{"compound": "La3Fe4O12", "space_group": "Pmm2, No. 25", "method": "r2SCAN+U", "E_f [eV atom⁻¹]": -2.40}
{"compound": "Zn2HfS4", "space_group": "P-3m1, No. 164", "method": "r2SCAN+rVV10", "net magnetic moment μ [μB per atom]": 0.00}
{"compound": "strontium hexafluorosilicate", "space_group": "R-3, No. 148", "method": "G₀W₀@r2SCAN", "G0W0-corrected r2SCAN minimum direct band gap [eV]": 12.90, "minimum direct gap minus fundamental gap from G0W0 on top of r2SCAN [eV]": 0.00}
{"compound": "TiNbO4", "space_group": "P-1, No. 2", "method": "r2SCAN+D4", "average volume per atom [A^3/atom]": 10.9}
{"compound": "CsFe3(SeO3)2F6", "space_group": "P-3m1, No. 164", "method": "r2SCAN+U", "average volume per atom [A^3/atom]": 15.3}
{"compound": "SrYb2O3", "space_group": "P-3m1, No. 164", "method": "r2SCANh", "E_f [eV atom⁻¹]": -3.07}
{"compound": "Hf2SnS6", "space_group": "P-3m1", "method": "r2SCAN+rVV10", "net magnetic moment μ [μB per atom]": 0.00}
{"compound": "rubidium auride", "space_group": "P6_3/mmc, No. 194", "method": "DFT-PBE", "E_f [eV atom⁻¹]": -0.23}
{"compound": "Hg2Br3Cl", "space_group": "Pmc21", "method": "r2SCAN+rVV10", "crystallographic density Dx [g/cm³]": 6.11, "cohesive energy per atom [eV atom⁻¹]": 1.82}
{"compound": "Y3InN", "space_group": "Pm-3m, No. 221", "method": "DFT-PBE", "average volume per atom [A^3/atom]": 22.4}
{"compound": "Rb3LiBe4As4", "space_group": "P21/m", "method": "r2SCAN+rVV10", "E_f [eV atom⁻¹]": -0.50}
{"compound": "ScZrVF9", "space_group": "P2/m", "method": "r2SCAN+U", "remark": "the magnetic order is undecided", "maximum local moment m_max [μB]": 2.14, "μ_0M_s [T]": 0.16, "absolute DOS spin polarization at EF [%]": 100, "E(lowest non-FM order) − E(FM) [meV per magnetic atom]": 0.0}
{"compound": "potassium manganate", "space_group": "Pnma, No. 62", "system": "j: 0.1, double counting: following, kelvin: 600", "method": "PBEsol+DMFT at 600 K with J = 0.1 eV, paramagnetic", "DMFT gap in the paramagnetic phase [eV]": 0.0, "DMFT long-time local moment along one axis in the paramagnetic state, maximum over sites [μB]": 0.6, "largest instantaneous local magnetic moment along one axis from DMFT [μB]": 1.67}
{"compound": "PdBi", "space_group": "I4_1/a, No. 88", "method": "DFT-r2SCAN", "net magnetic moment μ [μB per atom]": 0.00}
{"compound": "Na2AuSb", "space_group": "Cmcm", "method": "DFT-HSE06", "E_f [eV atom⁻¹]": -0.51}
{"compound": "MnSnF6", "space_group": "Fm-3m", "observed": "MnSnF6 (LiSbF6 type, R-3): density 3.99 g/cm³ (from X-ray cell)", "method": "DFT-r2SCAN", "crystallographic density Dx [g/cm³]": 3.57, "energy above the lowest-energy combination of other phases [meV per atom]": 9, "cohesive energy per atom [eV atom⁻¹]": 4.28}
{"compound": "Sr2CoSbO6", "space_group": "P-1, No. 2", "system": "transition: Néel", "method": "PBE+U linear response", "Weiss constant θ from linear-response Jij [K]": -261, "width of the magnon spectrum calculated by linear response [meV]": 28, "magnon velocity vm calculated by the linear-response method [km/s]": 16.3}
{"compound": "FeCo2Ir", "space_group": "Fm-3m, No. 225", "method": "DFT-r2SCAN", "net magnetic moment μ [μB per atom]": 2.02}
{"compound": "V2NiH6", "space_group": "Immm, No. 71", "method": "DFT-r2SCAN", "average volume per atom [A^3/atom]": 6.3}
{"compound": "BiCuSBr2", "space_group": "Cmcm, No. 63", "method": "DFT-HSE06", "calculated minimum direct band gap [eV]": 1.16}
{"compound": "TiRuF8", "space_group": "P2_1/c, No. 14", "method": "r2SCAN+U", "crystallographic density Dx [g/cm³]": 3.82, "energy above the lowest-energy combination of other phases [meV per atom]": 31}
{"compound": "Ti2Al5Si", "space_group": "P-4m2, No. 115", "method": "DFT-PBE", "net magnetic moment μ [μB per atom]": 0.00}
{"compound": "VFe2", "space_group": "I4/mmm, No. 139", "method": "DFT-PBE", "crystallographic density Dx [g/cm³]": 7.52, "energy above the lowest-energy combination of other phases [meV per atom]": 4, "cohesive energy per atom [eV atom⁻¹]": 5.21, "total density of states (TDOS) at EF [per eV per atom]": 0.59}
{"compound": "zircon-type PaSiO4", "method": "DFT-HSE06", "calculated minimum direct band gap [eV]": 2.47}